Simulation summary

At the harmonic transition-state theory on RPBE//rev-vdW-DF2 level, the surface reaction Ni(CO)4(a) → Ni(CO)3(a) + CO(a) on Si-terminated NiSi2(111) with Cl preadsorbed at 7.8 atoms nm⁻² (1.15 nm² cell) (remark: no saddle was found on the path; may be too fast, as any rise to the separated fragments isn't counted; the reactant is unbound in this method, so this means little) shows a log10(k_1/s⁻¹), forward step, T = 200 °C of 4.9, a log10(k_1/s⁻¹), forward step, T = 300 °C of 6.9 and a log10(k_1/s⁻¹), forward step, T = 400 °C of 8.4.